DFT results

SrSiTeO$_6$ in P312, no. 149 by r2SCAN + spin-orbit coupling -> spin splitting ΔE$_{VB}$ 3 meV, spin-orbit-induced spin splitting in the conduction band 0.00 meV
Rb2ZrCl4F2 in C2/m by r2SCAN + spin-orbit coupling -> spin splitting ΔE$_{VB}$ 0.00 meV, coefficient α of the SOC-induced valence-band spin splitting 0.00 eV Å, spin-orbit-induced spin splitting in the conduction band 0.00 meV, spin-splitting coefficient α for conduction electrons 0.00 eV Å